DFT results

crystal & space group & system & theory & mean outward NN displacement Δr around the defect [Å] & maximum host-atom displacement [Å] \\
\hline
MoNbS2Se2 & P3m1 & neutral Nb-on-Mo antisite, 24-atom cell & PBE+D3(BJ) & 0.029 & 0.038 \\
Al1 N5 Sc4 & C2/m, no. 12 & neutral V$_{Sc}$ center (site 1 of 2), 30-atom cell & PBE & 0.127 & 0.164 \\
rock-salt ZrN & Fm-3m & neutral N vacancy, 54-atom cell & r2SCAN & 0.028 & 0.037 \\
Ag3 Cu5 O4 & P2/m, no. 10 & neutral V$_{Ag}$ center (site 2 of 3), 24-atom cell & PBE & -0.182 & 0.184 \\
Mg5 O6 Zn1 & Amm2, no. 38 & neutral V$_{Zn}$ center, 48-atom cell & PBEsol & 0.174 & 0.192 \\
Al3 In1 N4 & Cm, no. 8 & neutral V$_{N}$ center (site 1 of 4), 32-atom cell & PBEsol & -0.057 & 0.260 \\
β-trigermanium tetranitride & - & neutral V$_{Ge}$ center, 28-atom cell & PBEsol & 0.003 & 0.374 \\
O6 Si2 Ti1 & C222, no. 21 & neutral V$_{Ti}$ center, 36-atom cell & PBEsol & -0.110 & 0.120 \\
S3 Sb1 Tl3 & R3m, no. 160 & neutral Sb$_{S}$ center, 28-atom cell & PBEsol & 0.112 & 0.514 \\
Al1 B1 N2 & P3m1, no. 156 & neutral B$_{N}$ center (next to 1 Al and 3 B), 36-atom cell & PBEsol & 0.063 & 0.141 \\
Cr2 Se4 Zn1 & Fd-3m, no. 227 & neutral V$_{Cr}$ center, 28-atom cell & r2SCAN & 0.040 & 0.102 \\
rhombohedral bismuth iron oxide & - & neutral V$_{Bi}$ center, 30-atom cell & r2SCAN & 0.261 & 0.344 \\
GaN & P63mc & neutral N vacancy, under +3.6% of biaxial strain in the (0001) plane, 36-atom cell & PBE & -0.013 & 0.143 \\
rhodium monotelluride (RhTe) & P6$_{3}$/mmc, no. 194 & neutral Rh$_{Te}$ center, 32-atom cell & PBEsol & -0.064 & 0.085 \\
Ge3 Si1 & R-3m, no. 166 & neutral V$_{Si}$ center, 72-atom cell & PBE & -0.231 & 0.389 \\
CaCo2As2 & I4/mmm & neutral Ca vacancy, 25-atom cell & PBE & 0.005 & 0.047 \\